First-principles data

When Ca on Y's site next to F on O's site in cubic Y2O3 [Ia-3] (charge -1, spin 1/2, on the Y site with 6 O at a mean 2.28 Å, about C1 symmetry, nucleus: Y with 5 O at 2.23 to 2.35 Å and 1 F at 2.34 Å, with the most spin) is calculated with r²SCAN on HSE06 geometries (remark: hardly checked against measurements for such a metal; the orbital term is left out, and may be large; the isotropic part lacks core polarization), the isotropic ⁸⁹Y hyperfine coupling a is -33.4 MHz and the axial ⁸⁹Y hyperfine coupling b (A∥ = a + 2b) is -3.66 MHz.